DFT results

compound & space group & case & method & remark & result & measured \\
\hline
SiGe3O8 & Immm & - & PBEsol & - & lattice constant a 5.674 Å; lattice constant b 6.167 Å; lattice constant c 6.188 Å & - \\
orthorhombic ordered Mg0.4Zn0.6O & Imm2 & N_O defect (site 3 of 3), 10% N & r2SCAN & - & lattice constant a 3.257 Å; lattice constant b 15.98 Å; lattice constant c 4.591 Å; mean distance from the doped site to its 4 nearest neighbours 2.008 Å; change in volume per atom 0.978 % & - \\
HfZrGe2O8 & I-4 & Al substituting for Ge (site 2 of 2), 1 in 4 & PBE & - & lattice constant a 4.911 Å; lattice constant c 10.62 Å; mean distance from the doped site to its 4 nearest neighbours 1.814 Å; change in volume per atom -0.225 % & - \\
trigonal Fe-Pt-Ni compound FePtNi & P3m1 & - & PBEsol & - & lattice constant a 2.635 Å; lattice constant c 6.267 Å; density 13.64 g/cm³; mean distance to the nearest neighbour 2.509 Å; shortest distance between two atoms 2.446 Å & - \\
tetragonal AlB2N3 & I-4m2 & - & PBEsol & - & lattice constant a 2.707 Å; lattice constant c 11.92 Å & - \\
hexagonal C2SiTa & P6_3mc & P_C defect (next to 4 Ta), 1 in 24 & PBE & - & lattice constant a 3.221 Å; lattice constant c 22.22 Å; mean distance from the doped site to its 4 nearest neighbours 2.406 Å; change in volume per atom 0.667 % & - \\
SnSiO4 & Cmmm & In substituting for Sn, under +1% of biaxial strain in the (001) plane ({001} on the underlying tetragonal axes), 1 in 4 & PBEsol & - & lattice constant a 6.338 Å; lattice constant b 6.501 Å; lattice constant c 2.948 Å; mean distance from the doped site to its 6 nearest neighbours 2.101 Å; change in volume per atom 0.350 % & - \\
LiTbPb & F-43m & - & PBEsol & - & lattice constant a 6.620 Å; density 8.542 g/cm³; mean distance to the nearest neighbour 2.866 Å; mean distance from Li to its 8 nearest neighbours 2.866 Å & - \\
monoclinic platinum palladium nickel silicide (PtPd2NiSi4) & Pm & Au_Pd defect (next to 2 Pd, 2 Pt and 6 Si), 25% Au & PBEsol & - & lattice constant a 5.478 Å; lattice constant b 3.522 Å; lattice constant c 5.906 Å; mean distance from the doped site to its 10 nearest neighbours 2.710 Å; change in volume per atom 1.865 % & - \\
ZrTiN2 & R-3m & - & PBEsol & - & lattice constant a 3.106 Å; lattice constant c 15.15 Å & - \\
trigonal Al4SSe2Te & P3m1 & I_Se defect (site 2 of 2), 1 in 8 & PBE+D3(BJ) & - & lattice constant a 3.791 Å; lattice constant c 16.34 Å; mean distance from the doped site to its 3 nearest neighbours 2.852 Å; change in volume per atom 1.325 % & - \\
tetragonal Ti-Ru-Ni-Al compound TiRuNiAl & P4mm & - & PBEsol & - & lattice constant a 3.037 Å; lattice constant c 5.693 Å & - \\
beta-gallium monosulfide & - & under +1% of biaxial strain in the (0001) plane & PBE+D3(BJ) & - & lattice constant a 3.642 Å; lattice constant c 15.40 Å & unstrained GaS (P63/mmc): a = 3.59 Å \\
BaEuTi2O6 & P4/mmm & - & PBEsol & - & lattice constant a 5.568 Å; lattice constant c 3.918 Å & - \\
orthorhombic ordered Si0.125Ge0.875 & Amm2 & - & PBE & - & lattice constant a 4.056 Å; lattice constant b 8.106 Å; lattice constant c 11.43 Å & - \\
monoclinic GeSi5 & P2/m & Al_Ge defect, 1 in 4 & PBE & - & lattice constant a 6.775 Å; lattice constant b 3.892 Å; lattice constant c 9.617 Å; mean distance from the doped site to its 4 nearest neighbours 2.444 Å; change in volume per atom 0.549 % & - \\
CrTiZrN3 & P3m1 & - & PBE & - & lattice constant a 3.096 Å; lattice constant c 7.347 Å & - \\
monoclinic CaFe2O12Si4 & C2 & - & r2SCAN & not the ground state & lattice constant a 9.673 Å; lattice constant b 8.825 Å; lattice constant c 5.280 Å & - \\
cubic Co-Ni-Fe compound Co3NiFe8 & Pm-3m & In_Fe defect, 1 in 16 & PBEsol & - & lattice constant a 5.428 Å; mean distance from the doped site to its 4 nearest neighbours 2.476 Å; change in volume per atom 2.421 % & - \\
monoclinic Cd4SeTe7Zn4 & Pm & Al_Zn defect (site 2 of 4), 25% Al & PBE & - & lattice constant a 10.66 Å; lattice constant b 4.587 Å; lattice constant c 10.72 Å; mean distance from the doped site to its 4 nearest neighbours 2.710 Å; change in volume per atom 2.296 % & - \\
GaN & R-3m & - & PBEsol & - & lattice constant a 3.147 Å; lattice constant c 16.60 Å; density 5.860 g/cm³; mean distance to the nearest neighbour 1.744 Å; shortest distance between two atoms 1.505 Å & GaN (P63mc): density = 6.095 g/cm³ \\
rhombohedral zirconium niobium carbide (ZrNb3C4) & R-3m & Sc_Nb defect (site 2 of 2), 1 in 12 & PBE & - & lattice constant a 3.209 Å; lattice constant c 31.51 Å; mean distance from the doped site to its 6 nearest neighbours 2.287 Å; change in volume per atom 0.400 % & - \\
A15 triniobium germanide & Pm-3n & - & PBE & - & lattice constant a 5.158 Å & a = 5.174 Å (β-W, arc-melted, annealed) \\
monoclinic Al2AsGa3Sb4 & Cm & - & PBEsol & - & lattice constant a 14.16 Å; lattice constant b 4.282 Å; lattice constant c 10.45 Å; density 4.970 g/cm³; mean distance to the nearest neighbour 2.579 Å; β of the conventional cell 119.6 ° & - \\